First-principles data

ωB97X-D3(BJ) run on an intermediate of the gas-phase ligand exchange TaF5 + AlH(CH3)2 → TaHF4 + Al(CH3)2F, singlet, with both the old and the new bonds finished: ΔS(298 K, 1 bar) relative to separated reactants = -171.4 J/(mol K), Ta···Al separation in the additional bonding contact between the reactants = 2.97 angstrom, Mayer bond order for the additional inter-reactant Ta-Al bond = 0.15, sum of Hirshfeld charges on the atoms of the first reactant = -0.06 e
ωB97X-D3(BJ) run on product complex of the gas-phase ligand exchange Ta((CH3)3CN)(N(CH3)2)3 + AlH3 → TaH((CH3)3CN)(N(CH3)2)2 + AlH2(N(CH3)2), multiplicity = 1 finished: ΔS(298 K, 1 bar) relative to separated reactants = -184.2 J/(mol K), Ta···Al separation in the additional bonding contact between the reactants = 2.89 angstrom, Mayer bond order for the additional inter-reactant Ta-Al bond = 0.13, N···Al separation in the additional bonding contact between the reactants = 1.91 angstrom, Mayer bond order for the additional inter-reactant N-Al bond = 0.72, sum of Hirshfeld charges on the atoms of the first reactant = 0.23 e
ωB97X-D3(BJ) run on post-reactive complex for Co(CH2CHCH2)(CO)3 + SiH2Cl2 → Co(SiHCl2)(CO)3 + CH3CHCH2 (silylation, gas phase), multiplicity = 1 finished: ΔS(298 K, 1 bar) relative to separated reactants = -172.4 J/(mol K), C···Si separation in the additional bonding contact between the reactants = 2.67 angstrom, Mayer bond order for the additional inter-reactant C-Si bond = 0.12, sum of Hirshfeld charges on the atoms of the first reactant = 0.05 e
ωB97X-D3(BJ) run on reactant complex of the gas-phase abstraction Rh(C2H4)2(acac) + H → Rh(CH3C(O)CHC(CH2)O)(C2H4)2 + H2, doublet; acac: acetylacetonate finished: ΔS(298 K, 1 bar) relative to separated reactants = -88.8 J/(mol K), Rh···H separation in the additional bonding contact between the reactants = 1.58 angstrom, Mayer bond order for the additional inter-reactant Rh-H bond = 0.82, C···H separation in the additional bonding contact between the reactants = 2.12 angstrom, Mayer bond order for the additional inter-reactant C-H bond = 0.12, sum of Hirshfeld charges on the atoms of the first reactant = 0.06 e
ωB97X-D3(BJ) run on post-reactive complex in the gas-phase abstraction reaction of TaCl5 with CH3 to give TaCl4 and CH3Cl, 2S+1 = 2 finished: ΔS(298 K, 1 bar) relative to separated reactants = -118.1 J/(mol K), sum of Hirshfeld charges on the atoms of the first reactant = -0.15 e, integrated spin density on the atoms of reactant 1 = 0.99
ωB97X-D3(BJ) run on the product complex of the gas-phase reaction Si(CH3)3(OCH3) + HOSiH2OSiH2OH → Si(CH3)3(OSiH2OSiH2OH) + CH3OH, singlet; path: proton relay through the neighboring OH; second reactant: a molecular model of a pair of neighbouring silanols; surface modeled: silica finished: ΔS(298 K, 1 bar) relative to separated reactants = -183.5 J/(mol K), sum of Hirshfeld charges on the atoms of the first reactant = 0.15 e
ωB97X-D3(BJ) run on the reactant complex of the gas-phase ligand exchange CuCl + SiH(CH3)3 → CuH + SiCl(CH3)3, singlet finished: ΔS(298 K, 1 bar) relative to separated reactants = -131.7 J/(mol K), Cu···Si separation in the additional bonding contact between the reactants = 2.48 angstrom, Mayer bond order for the additional inter-reactant Cu-Si bond = 0.39, sum of Hirshfeld charges on the atoms of the first reactant = -0.14 e
ωB97X-D3(BJ) run on product complex (PC) for the ligand exchange GaF3(g) + Al(CH3)2Cl(g) → GaClF2(g) + Al(CH3)2F(g), multiplicity = 1 finished: ΔS(298 K, 1 bar) relative to separated reactants = -173.2 J/(mol K), F···Al separation in the additional bonding contact between the reactants = 1.86 angstrom, Mayer bond order for the additional inter-reactant F-Al bond = 0.55, sum of Hirshfeld charges on the atoms of the first reactant = -0.03 e